Simulation summary

Q: What does DFT-r2SCAN give for BiTh₂O₂ (space group I4/mmm)?
A: The mean atomic volume is 21.2 A^3/atom.

Q: What does DFT-r2SCAN give for the Zr₃Ga(118) surface (space group Pmma)?
A: The surface energy γ is 1.69 J m-2.

Task: estimate the PET-MAD, on structures that it relaxed and DFT didn't result for the Zn₁₅PdTe₁₅(010) surface (space group Pmn2₁) (remark: on (010), S next to Pd and Zn, H to Pd).
Answer: dissociative adsorption energy of H₂S with fragments on neighboring sites, relaxed and evaluated with a machine-learned potential -0.37 eV

Task: estimate the r2SCAN+U result for magnesium tungstate (space group Cmmm).
Answer: rigidity modulus 87 GPa and elastic modulus (E) 220 GPa

Task: estimate the DFT-HSE06 result for MgTe₆O₁₃ (space group R3̄).
Answer: calculated energy gap 4.26 eV

Q: What does RPA, on RPBE's structures give for the Zr₂Ge₃(001) surface (space group Pmmn) (sites: 1)?
A: The hydrogen adsorption energy in the random phase approximation is -0.10 eV, the OH adsorption energy (RPA) is 0.05 eV and the RPA adsorption energy of H relative to that of OH is -0.15 eV.

Q: What does DFT-r2SCAN give for MgRhGa₂ (space group Cmcm)?
A: The bulk modulus K is 103 GPa.

Q: What does DFT-r2SCAN give for Li₂Sr₂ScAlN₄ (space group P2₁)?
A: The theoretical density is 3.83 g cm⁻³, the decomposition energy (negative if stable) is 43 meV atom⁻¹ and the cohesive energy of the solid is 4.50 eV per atom.

Q: What does DFT-r2SCAN give for RbGaPo2 (space group I4/mcm)?
A: The E_form is -0.67 eV per atom.

Q: What does r2SCAN+rVV10 give for CsTi₁₅B₂₄Sb₆ (space group P3̄1m)?
A: The theoretical density is 5.21 g cm⁻³, the decomposition energy (negative if stable) is 56 meV atom⁻¹, the cohesive energy of the solid is 6.21 eV per atom and the N(EF) is 0.25 per eV per atom.

Task: estimate the DFT-r2SCAN result for CuCo2O3 (space group Immm).
Answer: mean atomic volume 9.4 A^3/atom

Task: estimate the DFT-r2SCAN result for the (011) surface of Ir2Cu3Ge2 (space group Ibam) (remark: perhaps lowered by a distortion).
Answer: surface energy γ 1.37 J m-2

Q: What does r2SCAN+rVV10 give for AgCuMgSiTe3Se (space group Pc)?
A: The theoretical density is 5.19 g cm⁻³ and the cohesive energy of the solid is 3.40 eV per atom.

Q: What does DFT-r2SCAN give for a Cuᵢ center in In₁₈WN₂₀ (space group P2₁/m)?
A: The relaxation volume of one Cu interstitial is 2.9 Å3 and the change in total magnetization of the cell upon insertion of one Cu atom is 0.00 Bohr magnetons.

Task: estimate the DFT-r2SCAN result for the Ta₃GaGe₅(131̄) surface (space group C2).
Answer: surface energy γ 1.67 J m-2

Task: estimate the the RPA on formation and cohesion (on r2SCAN's orbitals) result for Pt₂In₃ (space group P3̄m1).
Answer: cohesive energy E_coh from ACFDT-RPA 4.24 eV per atom